First-principles data

## GdOCl (P4/nmm, No. 129), +3% uniaxial strain along [001], other dimensions held
HSE06 results
theoretical band gap: 6.08 eV

## Fe$_4$CoPd$_2$Ni (P4/mmm, No. 123)
PBEsol+DMFT results
theoretical band gap: 0.00 eV

## Ru3PtNiAl5 (P4mm), +3% shear strain between [001] and [100]
HSEsol+SOC results
theoretical band gap: 0.00 eV

## PtTaS$_2$Te$_2$ (P3m1, No. 156)
rev-vdW-DF2 results
theoretical band gap: 0.00 eV

## USeAs (P4/nmm, No. 129)
AM05 results
theoretical band gap: 0.00 eV
measured: band gap = 0 eV (PbFCl type, metallic, no gap)

## Fe$_2$TlTe$_3$ (Cmcm, No. 63), spins parallel
LDA (VWN) results
theoretical band gap: 0.00 eV

## Ni$_4$CuIn (F-43m, No. 216)
LDA results
theoretical band gap: 0.00 eV

## C$_2$H$_2$N$_2$S (Pnma, No. 62), at 8 GPa
PBE0 results
theoretical band gap: 3.53 eV

## C$_5$H$_5$NO$_3$S (P2$_1$/c, No. 14), at 1.5 GPa
HSE06+D3 results
theoretical band gap: 4.31 eV

## NaInAs (C2/m)
r2SCAN+D3(BJ) results
remark: doubtful: the gap is so narrow that the bands may be crossed or inverted
theoretical band gap: 0.12 eV

## PtAuO$_2$ (P2/m, No. 10), -3% uniaxial strain along [001], other dimensions held
PBEsol results
theoretical band gap: 0.00 eV

## C$_9$H$_5$N (P-1, No. 2)
RS-DDH results
theoretical band gap: 5.21 eV

## PdPt$_3$In$_4$ (Im-3m, No. 229), +1.5% uniaxial strain along [110]
r²SCAN results
theoretical band gap: 0.00 eV

## CdHg$_3$Mg$_4$S$_2$Se$_6$ (Cm, No. 8)
HSE06 results
theoretical band gap: 1.20 eV

## Hf$_3$Ti$_2$Se$_9$Te (P3m1, No. 156), at 4.5 GPa
HSE06 results
theoretical band gap: 0.00 eV

## Na$_2$SnBr$_4$ (Cmmm, No. 65)
DD-RSH-CAM results
theoretical band gap: 4.32 eV

## CaPt2As (I-42d)
HSE06 results
theoretical band gap: 0.00 eV

## AtIBr2 (Cmc21), at 2 GPa
r2SCAN+D3(BJ) results
theoretical band gap: 0.56 eV

## ReNiSn (F-43m, No. 216), on the lattice of MnNiSn
PBEsol+DMFT results
theoretical band gap: 0.00 eV

## Li (Fm-3m)
HSE06 results
theoretical band gap: 0.00 eV
measured: Li (bcc, Im-3m): band gap = 0 eV (a metal, no gap)

## Sr$_3$Sb$_2$O$_4$Te$_2$ (R-3m, No. 166)
HISS+SOC results
theoretical band gap: 1.45 eV

## ordered SnSe$_{0.5}$Te$_{0.5}$, two-dimensional (2D) nanosheet, +1% biaxial strain in its plane
HSE12s results
theoretical band gap: 1.30 eV

## BaZnSb$_2$ (P4/nmm, No. 129), +1.6% biaxial strain in the (001) plane
PBEsol results
theoretical band gap: 0.00 eV

## Sr$_2$PtH$_4$ (I4/mmm, No. 139)
HSE06 results
theoretical band gap: 1.40 eV